optB88-vdW//rev-vdW-DF2 predicts that the reaction CCHCHCHC* → CCHCHCC* + H* on Ru(10-15) (remark: the same calculation in rev-vdW-DF2 missed its lab check) has an activation barrier from the adsorbed reactant of 0.94 eV.

rev-vdW-DF2 predicts that the surface reaction Mo(CH2CHCH2)(CO)_ads → Mo(CH2CHCH2)_ads + CO_ads over Mo(110) (remark: this method missed its lab check) has an activation barrier from the adsorbed reactant of 0.98 eV.